{"formula": "Si0.5Ge0.5(100), with OH on each dimer's Si and H on its Ge, on alternate sides of the row, after replacing 0.8 OH per nm² by Cl", "case": "reaction OH(surface) + 1/2 Cl2(g) → Cl(surface) + 1/2 O2(g) + 1/2 H2(g), 1.23 nm² cell", "xc": "r2SCAN+rVV10", "remark": "this method missed its lab check on metals; one random arrangement of the alloy", "mean reaction energy (from zero up to this coverage) [eV]": 1.29}